Simulation summary

| crystal | space group | system | functional | remark | formation energy [eV] |
|---|---|---|---|---|---|
| Ru₃CoNi₂Al₆ | No. 139 | V_{Al}⁰ (14-fold site), 24-atom simulation cell, with respect to the elemental phases | PBEsol | - | 3.8 |
| Hf6Zr2CN7 | Pmmm | neutral Zr vacancy (next to 2 C and 4 N), 32-atom cell, from the pure elements | HSE06 | doubtful: it includes the strain energy of another functional's geometry | 3.8 |